Computed values

low-density amorphous InGaZnO4 (5.24 g/cm³), O atom (bonded to 1 In, 1 Ga and 1 Zn; 3.12 Å from the defect) at an O vacancy (charge 0; the missing O was bonded to 2 In, 1 Ga and 1 Zn; nearest metals Ga at 1.6 Å, Zn at 1.7 Å, In at 2.5 Å, In at 3.2 Å and Ga at 3.8 Å); DFT-r2SCAN (remark: such values missed their lab check; a learned potential made the glass); C_Q(¹⁷O): 5.12 MHz; quadrupolar asymmetry: 0.60